Simulation summary

With r²SCAN+U shifted to the HSE06 gap, we obtain for hexagonal CuFeO2 a refractive index perpendicular to the c axis at 589 nm of 3.66 and a n (E ∥ c, λ = 589 nm) of 3.49.
Calculations on LaPN2 [C2/c] with r²SCAN shifted to the HSE06 gap yield a refractive index n for 589 nm light polarised at 57° to the c axis of 2.26, an index of refraction along b at a wavelength of 589 nm of 2.50 and a principal refractive index at 589 nm (31° from a) of 2.76.
With r²SCAN+rVV10 shifted to the HSE06 gap, we obtain for NaGa3Te5 [R32] a refractive index perpendicular to the c axis at 589 nm of 3.33 and a n (E ∥ c, λ = 589 nm) of 3.34.
With r²SCAN shifted to the HSE06 gap, we obtain for K2Tl2PtO6 [C2/m] a refractive index n for 589 nm light polarised normal to (001) of 2.03, an index of refraction along b at a wavelength of 589 nm of 2.48 and a refractive index along the a axis at 589 nm of 2.49.
With r²SCAN shifted to the HSE06 gap, we obtain for Gd3OSF5 [Pm] a refractive index n for 589 nm light polarised at 58° to the c axis of 1.89, a principal refractive index at 589 nm (29° from a) of 1.90 and an index of refraction along b at a wavelength of 589 nm of 1.96.
With r²SCAN shifted to the HSE06 gap + spin-orbit coupling, we obtain for CsPbI2Cl [P4/mmm] a refractive index perpendicular to the c axis at 589 nm of 2.90 and a n (E ∥ c, λ = 589 nm) of 2.21.
With r²SCAN shifted to the HSE06 gap, we obtain for Tb4GaSbS9 [Aea2] a refractive index along the a axis at 589 nm of 2.92, an index of refraction along b at a wavelength of 589 nm of 2.85 and a n (E ∥ c, λ = 589 nm) of 2.76.
With r²SCAN shifted to the HSE06 gap, we obtain for Na2Lu(CO3)(PO4) [P21/m] an index of refraction along b at a wavelength of 589 nm of 1.54, a principal refractive index at 589 nm (8° from a) of 1.59 and a n(589 nm) nearly ⊥ ab of 1.62.
Calculations on BaLuGe4N7 [P63mc] with r²SCAN shifted to the HSE06 gap yield a refractive index perpendicular to the c axis at 589 nm of 2.33 and a n (E ∥ c, λ = 589 nm) of 2.36.
With r²SCAN shifted to the HSE06 gap, we obtain for BaMg2H6 [P4/mmm] a refractive index perpendicular to the c axis at 589 nm of 1.92 and a n (E ∥ c, λ = 589 nm) of 1.88.
With r²SCAN+rVV10 shifted to the HSE06 gap, we obtain for CPO2NF2 [I-4] a refractive index perpendicular to the c axis at 589 nm of 1.60 and a n (E ∥ c, λ = 589 nm) of 1.41.
Calculations on Ba3BiP [Pnma] with r²SCAN+rVV10 shifted to the HSE06 gap yield a refractive index along the a axis at 589 nm of 4.09, an index of refraction along b at a wavelength of 589 nm of 3.91 and a n (E ∥ c, λ = 589 nm) of 3.79.
Calculations on C8H19N2O2PS2 [P-1] with r²SCAN+rVV10 shifted to the HSE06 gap yield a principal refractive index at 589 nm (6° from a) of 1.63, a refractive index at 589 nm in a direction 35° from the b axis of 1.71 and a refractive index n for 589 nm light polarised at 24° to the c axis of 1.79.
With r²SCAN+rVV10 shifted to the HSE06 gap, we obtain for Cs3Ge2Br7 [I4/mmm] a refractive index perpendicular to the c axis at 589 nm of 2.89 and a n (E ∥ c, λ = 589 nm) of 2.30.
Calculations on Li4SrP2 [R-3m] with r²SCAN shifted to the HSE06 gap yield a refractive index perpendicular to the c axis at 589 nm of 2.85 and a n (E ∥ c, λ = 589 nm) of 3.12.
With r²SCAN+rVV10 shifted to the HSE06 gap, we obtain for C12H14N2O4S [Pc] an index of refraction along b at a wavelength of 589 nm of 1.80, an index of refraction for 589 nm light polarized perpendicular to the bc-plane of 1.83 and a n (E ∥ c, λ = 589 nm) of 1.91.
Calculations on BaCdZn2F8 [P-1] with r²SCAN shifted to the HSE06 gap yield a refractive index at 589 nm in a direction 36° from the b axis of 1.50, a refractive index at 589 nm in a direction 54° from the b axis of 1.52 and a refractive index n for 589 nm light polarised at 34° to the c axis of 1.52.
With r²SCAN+rVV10 shifted to the HSE06 gap, we obtain for AuSO4 [P-1] a refractive index n for 589 nm light polarised at 49° to the c axis of 1.70, a refractive index at 589 nm in a direction 29° from the b axis of 2.05 and a principal refractive index at 589 nm (53° from a) of 2.74.
Calculations on C8H3ClO3 [P-1] with r²SCAN+rVV10 shifted to the HSE06 gap yield a refractive index at 589 nm in a direction 24° from the b axis of 1.65, a refractive index n for 589 nm light polarised at 35° to the c axis of 1.92 and a principal refractive index at 589 nm (32° from a) of 2.09.
With r²SCAN shifted to the HSE06 gap, we obtain for Rb3Eu(PO4)2 [P-3m1] a refractive index perpendicular to the c axis at 589 nm of 1.73 and a n (E ∥ c, λ = 589 nm) of 1.72.
Calculations on RbTlCoBr4 [P21/m] with r²SCAN+U+rVV10 shifted to the HSE06 gap yield an index of refraction along b at a wavelength of 589 nm of 1.91, a refractive index at 589 nm for light polarized almost perpendicular to the bc plane of 1.91 and a refractive index n for 589 nm light polarised at 9° to the c axis of 1.95.
With r²SCAN+rVV10 shifted to the HSE06 gap, we obtain for CsTlGeSeS2 [C2/m] an index of refraction along b at a wavelength of 589 nm of 2.42, a principal refractive index at 589 nm (24° from a) of 2.49 and a refractive index n for 589 nm light polarised at 61° to the c axis of 2.60.
Calculations on Ba2CuMgCr2F14 [C2/c] with r²SCAN+U shifted to the HSE06 gap yield a principal refractive index at 589 nm (15° from a) of 1.53, an index of refraction along b at a wavelength of 589 nm of 1.54 and a refractive index n for 589 nm light polarised at 17° to the c axis of 1.54.
With r²SCAN+rVV10 shifted to the HSE06 gap, we obtain for YAgP2S6 [P-31c] a refractive index perpendicular to the c axis at 589 nm of 2.62 and a n (E ∥ c, λ = 589 nm) of 2.35.